{"formula": "Cs2IF", "sg": "P4/nmm, No. 129", "xc": "r²SCAN+rVV10", "mean atomic volume [Å³ per atom]": 40.5}
{"formula": "Sr2WN3", "sg": "P-1, No. 2", "xc": "DFT-r2SCAN", "m* of holes at 29° from the a-axis [m₀]": 2.5, "effective hole mass 11° away from the [1−11] direction [m₀]": 7.0, "effective hole mass 24° away from the [1−1−1] direction [m₀]": 16}
{"formula": "V2H", "sg": "C2/m", "xc": "DFT-r2SCAN", "remark": "elastically unstable", "second-order elastic constant C44 [GPa]": 26.2, "second-order elastic constant C55 [GPa]": 114, "second-order elastic constant C66 [GPa]": 24.4, "second-order elastic constant C15 [GPa]": -31.3, "second-order elastic constant C25 [GPa]": 14.4, "second-order elastic constant C35 [GPa]": -13.9}
{"formula": "Li2CrP2O7", "sg": "P2_1, No. 4", "xc": "r²SCAN+U", "local magnetic moment on Cr [Bohr magnetons]": 3.10}